DFT results

## RhSb16Si7Zn8 (space group I-4)
PBEsol results
bulk modulus K: 57 GPa

## Mg16MoO40W7 (space group Fmm2)
r²SCANh results
heat of formation: -2.63 eV/atom

## (0001) Ga4O9V2 surface (space group P-3c1)
r²SCAN+U results
ionization potential (IP): 4.73 eV

## Cu16RuMo7O32 (space group P1)
r2SCAN results
theoretical density: 5.29 g/cc
decomposition energy (negative if stable): 60 meV atom⁻¹
energy of cohesion: 4.85 eV/atom

## (111) L12 LaSn3 surface
RPBE results
RPBE E_ads(H2O, molecular): -0.42 eV

## Cu2CdIn2Se5 (space group Cm)
r²SCAN+rVV10 results
heat of formation: -0.56 eV/atom

## AlGeTh4 (space group I422)
r2SCAN results
shear modulus of elasticity: 34 GPa
E-modulus: 89 GPa

## hexagonal Sb2Te
r²SCAN+D4 results
theoretical density: 6.41 g/cc
decomposition energy (negative if stable): 9 meV atom⁻¹
density of states at the Fermi energy: 0.05 per eV per atom

## Al8Ga3P12Sc (space group P1)
B3LYP results
heat of formation: -0.86 eV/atom

## Ru3Si2Y (space group P6/mmm)
PBEsol results
theoretical density: 7.90 g/cc
decomposition energy (negative if stable): 103 meV atom⁻¹
density of states at the Fermi energy: 0.94 per eV per atom

## (011) Ho2Se2Te surface (space group Immm)
r²SCAN+rVV10 results
remark: 4f levels left out
ionization potential (IP): 5.81 eV

## double perovskite O6Sr2UZn
PBEsol results
magnetization M: 0.00 μB/atom

## AuRhTe4 (space group C2/m), (111) surface
r²SCAN+rVV10 results
surface energy σ: 0.60 J/m²

## Au4HgPd7 (space group P-1)
r2SCAN results
theoretical density: 14.84 g/cc
decomposition energy (negative if stable): 5 meV atom⁻¹
energy of cohesion: 3.70 eV/atom
density of states at the Fermi energy: 0.54 per eV per atom

## (10-2) Br3Hg2Te surface (space group P2_1/c)
r²SCAN+rVV10 results
electron affinity (semilocal DFT): 4.81 eV
ionization potential (semilocal DFT): 6.95 eV

## Se2Si (space group P2_1/c)
an optimally tuned hybrid (PBE-based) results
optimally tuned short-range exact-exchange fraction: 35.2 %
second central moment of the Wannier function used in the tuning procedure: 2.27 Å²

## CdZr(AsO4)2 (space group I-4m2)
r²SCAN+rVV10, without spin-orbit coupling, over all directions results
effective mass of electrons: 0.44 mₑ

## AsInSe (space group Pnma), Na interstitial
a hydrogen-like model (on r²SCAN+rVV10's band mass) results
remark: a hydrogen-like estimate
DD-RSH-CAM donor ionization energy: 0.02 eV
deepest defect level from the nearest band edge (DD-RSH-CAM): 0.02 eV

## Bi4GeTe7 (space group P-3m1), (0001) surface
RPBE results
energy of hydrogen adsorption with the revised Perdew–Burke–Ernzerhof (RPBE) functional: 0.71 eV

## CsCl-type AgCd
r2SCAN results
shear modulus of elasticity: 20 GPa
E-modulus: 55 GPa

## (001) As3RbZn4 surface (space group P4/mmm)
the study of adsorption in HSE06+D4 (starting from r²SCAN's structures) results
remark: at this coverage
adsorption energy of hydrogen from HSE06 with the D4 dispersion correction: 1.57 eV
hydrogen adsorption energy minus CO adsorption energy from HSE06 with the D4 dispersion correction: 1.86 eV

## Bi4CdTe7 (space group P-3m1)
optB86b-vdW results
theoretical density: 7.61 g/cc
decomposition energy (negative if stable): 8 meV atom⁻¹

## (310) O9S2Zn3 surface (space group C2/c)
r²SCAN+rVV10 results
ionization potential (IP): 7.82 eV

## famatinite-type AsCu3Se4
r²SCAN+rVV10 results
shear modulus of elasticity: 26 GPa
E-modulus: 70 GPa
measured: shear modulus = 25.2 GPa (298 K, ultrasound), Young's modulus = 70 GPa (298 K)